| Compound | Symmetry | System | Method | Remark | Result |
|---|---|---|---|---|---|
| rocksalt CaSe(0 0 1) surface | - | 8.9 Å thin film | PBE | - | surface energy 0.37 J/m² |
| CsCl-type HgLi | Pm-3m | Pb incorporated on the Hg sublattice (Pb_Hg), sublattice concentration 1/16 | PBEsol | - | density of states within about 0.4 eV of the Fermi level 0.304 states/eV per atom |
| ScGa2AlO6 | R3 | Zr substituting for Sc, 1 in 4 | WC | - | computed widest gap near the Fermi level 3.506 eV; computed gap between filled and empty levels 0.000 eV |
| MnP-type NiSi(1 0 0) surface | - | 5.2 Å thin film | vdW-DF-C09 | doubtful: it includes the strain energy of another functional's geometry | surface energy 2.68 J/m² |